DFT results

Ni3InN [Pm-3m]; rMS-RPBEl; mean atomic volume 11 Å^3/atom
CoTaO3 [R-3]; PBEsol+DMFT; calculated Eg 2.7 eV